First-principles data

Cu2InAlTe4 (I-4), (100) surface, 9.1 Å film
functional: HISS+SOC
CBM depth below vacuum: 3.54 eV